First-principles data

With DFT (r2SCAN), we obtain for hexagonal Y<sub>3</sub>Ge<sub>5</sub> (space group P-62c) a shear elastic modulus of 56.9 GPa, an elastic modulus of 139 GPa, a ν of 0.22, a crystallographic density D<sub>x</sub> of 6.09 g cm⁻³, a bulk modulus B of 81.8 GPa and a Ranganathan–Ostoja-Starzewski anisotropy index of 0.06.
Calculations on CrMn2Pt9 (space group P4/mmm) with DFT (r2SCAN) yield a largest sphere-integrated spin magnetisation of 4.10 μB.